Within r2SCAN+rVV10, the In₂GeSe (110) surface in I-42d, no. 122 is found to have a surface energy γ of 0.59 J/m². the spinel cadmium indium selenide (100) surface was studied in r2SCAN+rVV10, where its surface energy γ equals 0.54 J/m². The (01-12) surface of Sn4Bi in R-3m was studied in r²SCAN, where its surface energy γ equals 0.42 J/m². the Dy₂WO₆ (010) surface in C2/c, no. 15 was studied in r²SCAN, where its surface energy γ equals 1.17 J/m². the Cd₅OS₄ (100) surface in I-4m2, no. 119 was studied in r²SCAN, where its surface energy γ equals 0.48 J/m². the YZnSn (10-14) surface in P6₃/mmc, no. 194 was studied in PBEsol, where its surface energy γ equals 1.11 J/m². Within r²SCAN, the (001) surface of BaIrSi3 in I4mm is found to have a surface energy γ of 1.08 J/m². the MgCdS₂ (10-11) surface in R3m, no. 160 was studied in r2SCAN+rVV10 (remark: may be polar), where its surface energy γ equals 0.67 J/m². the NH₄Zn₄RhZr₃F₂₄ (100) surface in P1, no. 1 was studied in r2SCAN+rVV10 (remark: may be polar), where its surface energy γ equals 0.45 J/m². Within r²SCAN, the BeAlAsTe (11-20) surface in R3m, no. 160 is found to have a surface energy γ of 0.66 J/m². Within r²SCAN, the magnesium ditantalate (110) surface in P4₂/mnm, no. 136 is found to have a surface energy γ of 1.05 J/m². The (102) face of sodium cuprate(III) in Amm2, no. 38 was studied in r2SCAN+U (remark: may be polar), where its surface energy γ equals 0.52 J/m².